a single Pt adatom on θ-TaN(0001), with a full layer of NH in the places of the next N / rev-vdW-DF2 (remark: an idealized termination) / distance to the nearest N atom (at the easiest hop's saddle): 2.08 Å / height above the clean surface's outermost atom (at the easiest hop's saddle): 0.58 Å / Bader charge (at the easiest hop's saddle): -0.03 e / magnitude of its Hirshfeld spin moment (at the easiest hop's saddle): 0.00 μB
Pt(111)/w-Al<sub>0.67</sub>Sc<sub>0.33</sub>N(0001)/Pt(111) capacitor in short circuit, 8-cation-plane film, zigzag-chain ordered alloy, fcc Pt electrodes strained in-plane to match the film, sharp interfaces, single domain, terminal cation layer at the top interface fully substituted by Hf, P directed away from the top interface / TASK on r2SCAN+rVV10 geometries (remark: not checked against measurements) / shift of the top interface's electron barrier from the stoichiometric interface's: 0.75 eV